Calculated properties

compound	symmetry	method	spectral reflectance R(λ) at 450 nm [%]	spectral reflectance R(λ) at 550 nm [%]	spectral reflectance R(λ) at 633 nm [%]	spectral reflectance R(λ) at 650 nm [%]
tetragonal Y3Ta2N6	I4/mmm	r2SCAN meta-GGA	30	23	19	19
orthorhombic La4CO3	Cmmm	r2SCAN meta-GGA	15	25	28	28
monoclinic AuInSb2	P2/m	r2SCAN+rVV10	75	76	75	75
orthorhombic AuSn	Fddd	r2SCAN meta-GGA	79	80	79	79
rhombohedral Sc3S2	R-3m	r2SCAN meta-GGA	33	49	59	59
Mg2Pt5CuB2	P4/mbm	r2SCAN meta-GGA	49	56	58	58
tetragonal VCoPt2	P4/mmm	r2SCAN meta-GGA	66	67	68	67
Ca3AuZn	C2/m	r2SCAN meta-GGA	60	70	72	73
orthorhombic ZrCu3	Pmmn	r2SCAN meta-GGA	52	48	52	52
La3Ga3Si2	Cmcm	r2SCAN meta-GGA	47	45	50	50
monoclinic Y4Bi2SbAs	P2/m	r2SCAN+rVV10	38	37	38	39
tetragonal Sr4AlBi4	P4_2/nmc	r2SCAN+rVV10	37	33	30	30
cubic ordered Ba0.5Ca0.5Pt2	F-43m	r2SCAN meta-GGA	39	65	65	65
orthorhombic Y6IrCu5	Cmmm	r2SCAN meta-GGA	35	39	47	49
La4RhPd3	Pmm2	r2SCAN meta-GGA	44	50	52	53
tetragonal ordered NiIn0.2Al0.8	P4/mmm	r2SCAN meta-GGA	50	42	33	34
hexagonal HfPdSn	P6_3mc	r2SCAN meta-GGA	46	49	51	52
tetragonal Y2ScMg	P4/mmm	r2SCAN meta-GGA	52	51	47	48
tetragonal PrAlGe	I4_1md	r2SCAN meta-GGA	45	50	52	53
CaMgAg2Ga2	P-3m1	r2SCAN meta-GGA	57	50	65	68
triclinic RhIrBi6	P-1	r2SCAN+rVV10	59	61	61	61
tetragonal La2Pd3AgZn4	P-4m2	r2SCAN meta-GGA	51	57	59	62
LaAu4Cd2	I4/mmm	r2SCAN meta-GGA	56	62	61	61
trigonal YZr2N3	P-3m1	r2SCAN meta-GGA	11	80	87	88